First-principles data

KLiNb2S6 (space group R3) by PBEsol -> calculated min. direct gap 1.240 eV